DFT results

When CaAl2Si2-type As₂BaCd₂ (space group P3̄m1, trigonal) is calculated with HSE06 with spin–orbit coupling, the intrinsic Seebeck coefficient along the a axis at 600 K is -530 μV/K, the intrinsic Seebeck coefficient along the a axis at 900 K is -376 μV/K, the Seebeck coefficient along c at zero doping and T = 600 K is 319 μV/K and the Seebeck coefficient along c at zero doping and T = 900 K is 355 μV/K.